DFT results

We ran r2SCAN+rVV10 on the band of the antisymmetric Si-O stretch of OH bonded to Si (one mode per cell) at the reacting site after the step Si-O-H* + HfCl4 → Si-O-HfCl3* + HCl (earlier: SiCl4 binds at O-H and loses Cl as HCl, then H2O replaces the grafted group's Cl with OH, releasing HCl (three times)) on α-cristobalite SiO2(101) surface with 4.9 single silanol groups per nm² (slab model with a cell area of 1.6 nm²) (remark: not checked against measurements; the product may have lower forms) and found that its IR intensity per cell from the dynamic dipole normal to the surface is 11 km/mol.